Calculated properties

formula  space group  system  functional  remark  highest Γ-point phonon frequency [1/cm]
CuPt-ordered In2PAs  R3m  -0.5% uniaxial strain along [0001]  PBEsol  without LO-TO splitting  302